Simulation summary

Formula; Symmetry; observed; Functional; Result
BaCu2Te2; Pnma; -; r2SCAN+rVV10; "density ρ 6.81 g/cm³; E_compound − E_competing phases 16 meV atom⁻¹; cohesive energy 3.97 eV/atom"
PbThF8; P21212; -; r2SCAN+rVV10; "density ρ 7.84 g/cm³; cohesive energy 4.92 eV/atom"
RbN3; R-3m; RbN3 (I4/mcm): density = 2.79 g/cm³; r²SCAN; "density ρ 2.24 g/cm³; cohesive energy 3.93 eV/atom"
Sr2ThC6; C2/c; -; r2SCAN+rVV10; "density ρ 4.96 g/cm³; E_compound − E_competing phases 20 meV atom⁻¹; cohesive energy 6.49 eV/atom; N(EF) 0.17 per eV per atom"
CsCaRh4Ge4; P4/mmm; -; r²SCAN; "density ρ 6.76 g/cm³; E_compound − E_competing phases -8 meV atom⁻¹; cohesive energy 4.69 eV/atom; N(EF) 0.34 per eV per atom"
PbV6S8; P1; -; r²SCAN; "density ρ 4.90 g/cm³; E_compound − E_competing phases 44 meV atom⁻¹; cohesive energy 4.80 eV/atom; N(EF) 0.27 per eV per atom"
BaY4In3Sn2; P4/mmm; -; PBE; "density ρ 6.20 g/cm³; cohesive energy 3.74 eV/atom; N(EF) 0.56 per eV per atom"
RbZnF3; P63/mmc; -; r²SCAN; "density ρ 4.29 g/cm³; E_compound − E_competing phases 67 meV atom⁻¹; cohesive energy 3.72 eV/atom"